First-principles data

optB88-vdW gives Sb substituting for Sn (site 1 of 2) in CsRbMgSn (Amm2) (1 in 8) (remark: doubtful) a net μ_spin per cell of 0.261 μ_B and a maximum spin magnetic moment on a single atom of 0.050 μ_B. r2SCAN+rVV10 gives a Bi_Ge center in monoclinic manganese metagermanate (C2/c) (substituted fraction x = 1/8) (remark: not the ground state) a net μ_spin per cell of 39 μ_B and a maximum spin magnetic moment on a single atom of 4.362 μ_B. MS-PBEl gives a Sb_Cd center (site 2 of 6) in triclinic ZnCd₃S₃Te (P1) (substituted fraction x = 1/12) a net μ_spin per cell of 1 μ_B and a maximum spin magnetic moment on a single atom of 0.246 μ_B. r2SCAN+D3(BJ)-ATM gives F substituting for O (site 3 of 4) in SrB4O7 (Pmn21) (1 in 28) a net μ_spin per cell of 1 μ_B and a maximum spin magnetic moment on a single atom of 0.222 μ_B. r2SCAN+rVV10 gives a Se_N center in tetragonal AgH₄WNS₄ (I4̄) (substituted fraction x = 1/4) a net μ_spin per cell of 1 μ_B and a maximum spin magnetic moment on a single atom of 0.521 μ_B. BLYP predicts that a Vac_O⁰ center (site 2 of 3) in monoclinic VScP₂O₈ (C2/m) (cell size N_atoms = 36) has a net μ_spin per cell of 6 μ_B and a maximum spin magnetic moment on a single atom of 1.851 μ_B. vdW-DF-cx predicts that a neutral K vacancy (12-fold site) in K2CO3 (P21/c) (24-atom cell) has a net μ_spin per cell of 1 μ_B and a maximum spin magnetic moment on a single atom of 0.105 μ_B. DFT-r2SCAN gives a Nb_W center in a sheet of tungsten dioxydifluoride (dopant: Nb, 25%) a net μ_spin per cell of 1 μ_B and a maximum spin magnetic moment on a single atom of 0.480 μ_B. DFT-PBEsol predicts that a neutral Nb vacancy in Ba2NbN3 (C2/c) (24-atom cell) has a net μ_spin per cell of 5 μ_B and a maximum spin magnetic moment on a single atom of 1.232 μ_B. DFT-HSE06 predicts that a Br_O center (next to 1 Mg and 3 Nb) in trigonal Nb₆Mg₃O₁₁ (P3̄m1) (substituted fraction x = 1/22) (remark: doubtful) has a net μ_spin per cell of 0.500 μ_B and a maximum spin magnetic moment on a single atom of 0.058 μ_B. PBEsol+U predicts that a Ti_Cd center in wurtzite cadmium(II) sulfide (dopant: Ti, 25%) (remark: doubtful: the cell isn't fully relaxed) has a net μ_spin per cell of 1.959 μ_B and a maximum spin magnetic moment on a single atom of 1.504 μ_B. DFT-PBEsol gives a Sr_K center in cubic dipotassium hexafluoromanganate (substituted fraction x = 1/8) a net μ_spin per cell of 13 μ_B and a maximum spin magnetic moment on a single atom of 2.710 μ_B. DFT-r2SCAN gives a Bi_Zr center in tetragonal barium zirconium oxide (I4/mcm) (substituted fraction x = 1/8) (remark: doubtful: the moment doesn't fit the electron count, so bands are partly filled on this k-mesh) a net μ_spin per cell of 0.778 μ_B and a maximum spin magnetic moment on a single atom of 0.139 μ_B. DFT-r2SCAN gives As substituting for Se in AgAlGeSe4 (I-4) (1 in 20) a net μ_spin per cell of 1 μ_B and a maximum spin magnetic moment on a single atom of 0.357 μ_B. DFT-r2SCAN gives a N_O center in hexagonal YFrO₂ (P6₃/mmc) (substituted fraction x = 1/16) a net μ_spin per cell of 1 μ_B. r2SCAN+D3(BJ) gives a V_K⁰ center (3-fold site) in orthorhombic NbK₇As₄ (Pmn2₁) (cell size N_atoms = 24) a net μ_spin per cell of 1 μ_B and a maximum spin magnetic moment on a single atom of 0.177 μ_B. PBEsol+U predicts that a W_Cr center (site 1 of 2) in monoclinic Mn₃Cr₃O₈ (C2/m) (substituted fraction x = 1/6) (remark: not the ground state) has a net μ_spin per cell of 42.03 μ_B and a maximum spin magnetic moment on a single atom of 4.611 μ_B. r2SCAN+rVV10 predicts that an In_Sn center (next to 3 Se and 3 Te) in trigonal Sn₂Pb₄SeTe₅ (P3m1) (substituted fraction x = 1/6) (remark: doubtful: the moment doesn't fit the electron count, so bands are partly filled on this k-mesh) has a net μ_spin per cell of 0.778 μ_B and a maximum spin magnetic moment on a single atom of 0.162 μ_B. r2SCAN+D4 predicts that a V_Zn⁰ center (site 1 of 4) in rhombohedral ordered ZnS₀.₇₅Te₀.₂₅ (R3m) (cell size N_atoms = 32) (remark: doubtful) has a net μ_spin per cell of 0.222 μ_B and a maximum spin magnetic moment on a single atom of 0.048 μ_B. DFT-PBEsol predicts that a Rh_Sn center in NaCl-type tin(II) selenide (substituted fraction x = 1/27) (remark: doubtful) has a net μ_spin per cell of 0.250 μ_B and a maximum spin magnetic moment on a single atom of 0.122 μ_B. SCAN predicts that a Cr_Sn center in rocksalt tin monotelluride (substituted fraction x = 1/16) has a net μ_spin per cell of 4 μ_B and a maximum spin magnetic moment on a single atom of 4.019 μ_B. BLYP gives a Fe_In center (site 1 of 8) in monoclinic ordered InP₀.₅As₀.₅ (Cm) (substituted fraction x = 1/16) (remark: doubtful: the moment doesn't fit the electron count, so bands are partly filled on this k-mesh) a net μ_spin per cell of 4.534 μ_B and a maximum spin magnetic moment on a single atom of 3.447 μ_B. DFT-HSE06 predicts that a S_Br center (next to 1 Pd) in tetragonal HgPdCs₂Br₆ (I4/mmm) (substituted fraction x = 1/24) has a net μ_spin per cell of 1 μ_B and a maximum spin magnetic moment on a single atom of 0.560 μ_B. DFT-r2SCAN predicts that a neutral O vacancy (site 3 of 3) in VAl4O7 (Cmcm) (24-atom cell) has a net μ_spin per cell of 6 μ_B and a maximum spin magnetic moment on a single atom of 2.419 μ_B. DFT-HSE06 gives a N_O center in cubic CrTiSr₂O₆ (Fm3̄m) (substituted fraction x = 1/24) a net μ_spin per cell of 7 μ_B and a maximum spin magnetic moment on a single atom of 1.766 μ_B. DFT-r2SCAN predicts that a Bi_Ti center in rhombohedral TiAg₃F₇ (R3m) (substituted fraction x = 1/4) has a net μ_spin per cell of 1 μ_B and a maximum spin magnetic moment on a single atom of 0.128 μ_B. mBEEF predicts that As substituting for Se in Mg4SeTe3 (R3m) (1 in 4) has a net μ_spin per cell of 1 μ_B and a maximum spin magnetic moment on a single atom of 0.304 μ_B. LDA+U predicts that a Krᵢ⁰ center in trigonal MnSrTeO₆ (P312) (cell size N_atoms = 27) has a net μ_spin per cell of 8.999 μ_B and a maximum spin magnetic moment on a single atom of 3.070 μ_B. DFT-PBEsol gives a V_Ca⁰ center (site 2 of 2) in monoclinic ordered Ba₀.₂Ca₀.₈Te (C2/m) (cell size N_atoms = 30) (remark: doubtful) a net μ_spin per cell of 0.250 μ_B and a maximum spin magnetic moment on a single atom of 0.033 μ_B. DFT-PBEsol predicts that a Li_Sb⁰ center in orthorhombic Rb₂Li₄SbBi (Pmm2) (cell size N_atoms = 32) (remark: doubtful: the moment doesn't fit the electron count, so bands are partly filled on this k-mesh) has a net μ_spin per cell of 1.751 μ_B and a maximum spin magnetic moment on a single atom of 0.033 μ_B. optB88-vdW gives a Na_Mg center (site 1 of 2) in rhombohedral MgCsH₃ (R3̄m) (dopant: Na, 16.7%) (remark: doubtful: the moment doesn't fit the electron count, so bands are partly filled on this k-mesh) a net μ_spin per cell of 0.691 μ_B and a maximum spin magnetic moment on a single atom of 0.062 μ_B. DFT-PBEsol predicts that a Bi_Li center in ferroelectric lithium metatantalate (R3c) (dopant: Bi, 12.5%) (remark: doubtful: the moment doesn't fit the electron count, so bands are partly filled on this k-mesh) has a net μ_spin per cell of 0.661 μ_B and a maximum spin magnetic moment on a single atom of 0.058 μ_B.